Calculated properties

With r²SCAN, we obtain for Rb2AuF5 (P4/mmm) an E_f of -2.1 eV atom⁻¹.
Calculations on CuHfZn4 (P6/mmm) (using the HfPdZn4 cell parameters) with LDA yield a DOS within ~0.2 eV of E_F of 0.409 states/eV per atom.
Calculations on GeRb2S4Zn (I-42m) with TM yield an E_f of -1.0 eV atom⁻¹.
Calculations on Mg3SSe2Te3Zn3 (Pm) with MACE-MPA-0 (machine-learned potential) yield an E_f of -0.8 eV atom⁻¹.
With PBEsol, we obtain for CuMn2Si (P4/mmm) a DOS within ~0.2 eV of E_F of 0.546 states/eV per atom, a Fermi velocity averaged over the Fermi surface of 2.917 10⁵ m/s, an electron spin polarization in an energy window around E_F of -5.46 %, an arithmetic mean of the Voigt and Reuss shear moduli of 96.25 GPa, an E_Hill of 246.3 GPa and a maximum local spin moment of 2.392 μB.
Calculations on Ag2Ba4CoCuN2 (I4/mmm) with r²SCAN+rVV10 yield a volume of 24 A^3/atom.
Calculations on Si2TiV2 (P4/mbm) with PBEsol yield an elastic modulus C33 of 295.7 GPa, an elastic modulus C44 of 133.3 GPa, a Poisson's ratio (Hill) of 0.225, a longitudinal wave speed c_L in a polycrystal of 8.303 km s⁻¹, a shear sound speed (polycrystalline) of 4.946 km s⁻¹ and a Debye temperature from elastic constants of 686.9 K.
Calculations on Co4Ge3Ti (I4/mmm) with PET-OMat-S (machine-learned potential) yield an elastic modulus C44 of 49.19 GPa, a Poisson's ratio (Hill) of 0.386, a longitudinal wave speed c_L in a polycrystal of 5.008 km s⁻¹, a shear sound speed (polycrystalline) of 2.156 km s⁻¹ and a Debye temperature from elastic constants of 313.0 K.